First-principles data

formula  space group  method  remark  E<sub>f</sub> [eV/atom]  experiment
LiMo<sub>3</sub>S<sub>6</sub>  P-3m1  DFT (LDA)  doubtful: it includes the strain energy of another functional's geometry  -0.99  -
MgCrO4  I41/amd  RPBE  -  -2.00  MgCrO4 (phase not stated): formation enthalpy = -318.3 kcal/mol, or -2.3 eV/atom
Pb2TiRuO6  P4/mmm  DFT (LDA)  doubtful: it includes the strain energy of another functional's geometry  -1.98  -
NiPt<sub>2</sub>Si<sub>4</sub>Ti  Pm  MACE-MPA-0 (machine-learned potential)  -  -0.56  -
ordered Hf<sub>0.5</sub>Zr<sub>0.5</sub>SnO<sub>4</sub>  P-4m2  DFT-PBEsol  -  -2.62  -
Au2CuSn3  P63/mmc  TPSS  doubtful: it includes the strain energy of another functional's geometry  -0.14  -
ordered Ba<sub>0.5</sub>Sr<sub>0.5</sub>ZrO<sub>3</sub>  Amm2  DFT-r2SCAN  doubtful: it includes the strain energy of another functional's geometry  -3.58  -
As<sub>2</sub>Co<sub>2</sub>La  I4/mmm  DFT-PBE  doubtful: it includes the strain energy of another functional's geometry  -0.75  -
Hf3Mo3CN5  P2/m  DFT-PBEsol  -  -1.06  -
InBAsSb  R3m  DFT-PBE  -  0.22  -
CHfNTa  P3m1  DFT-PBEsol  -  -0.84  -
ordered TaW<sub>0.5</sub>Mo<sub>0.5</sub>S<sub>4</sub>  Pmm2  r2SCAN+D3(BJ)  -  -1.12  -